First-principles data

compound & symmetry & system & theory & remark & Si-29 contact hyperfine constant [MHz] & ²⁹Si anisotropic hyperfine parameter b (with A∥ = a + 2b) [MHz] \\
\hline
diamond cubic silicon & Fd$\bar{3}$m, cubic & sodium–zinc complex (Na$_{\mathrm{i}}$–Zn$_{\mathrm{Si}}$), charge 0, spin 1/2, about Cs symmetry, nucleus: Si with 4 Si at 2.35 to 2.36 Å, 6.05 Å from the atom with the most spin & HSE & probably depends on the cell's size; the isotropic part lacks core polarization & -6.49 & -3.56 \\
ferroelectric orthorhombic hafnium dioxide & - & silicon–silicon complex (SiHf–SiHf), charge +1, spin 1/2, about C1 symmetry, nucleus: Si with 5 O at 1.69 to 1.81 Å, part of the defect, 1.81 Å from the atom with the most spin & PBEsol on HSE06 geometries & a lower, rearranged state exists; the electron may be partly the host's own; the isotropic part lacks core polarization & 26.3 & -0.35 \\
4H-silicon carbide & P6$_{3}$mc, hexagonal & vanadium replacing silicon neighboring scandium replacing silicon, 4H polytype, charge -1, spin 1/2, on the quasi-cubic site of Si and the quasi-cubic site of Si, about C1 symmetry, nucleus: Si with 4 C at 1.83 to 1.91 Å, 3.09 Å from the atom with the most spin & DD-PBE0 on HSE06 geometries & the isotropic part lacks core polarization & -35.8 & -1.71 \\
beta-silicon nitride & P6$_{3}$/m, hexagonal & hafnium–boron complex (HfSi–BSi), charge 0, spin 1/2, about Cs symmetry, nucleus: Si with 4 N at 1.69 to 1.76 Å, 1.76 Å from the atom with the most spin & DD-PBE0 on HSE06 geometries & the isotropic part lacks core polarization & 23.8 & 0.41 \\
hafnon (hafnium orthosilicate) & - & vacancy–silicon complex (VHf–SiHf), charge -1, spin 1/2, about C1 symmetry, nucleus: Si with 4 O at 1.61 to 1.70 Å, 1.7 Å from the atom with the most spin & HSE & the isotropic part lacks core polarization & 32.7 & -1.03 \\
alpha-quartz SiO2 & P3221 & C on O's site next to Zr on Si's site, charge +1, spin 1/2, about C1 symmetry, nucleus: Si with 4 O at 1.59 to 1.65 Å, 2.73 Å from the atom with the most spin & HSE & a lower, rearranged state exists; the isotropic part lacks core polarization & -3.76 & -1.41 \\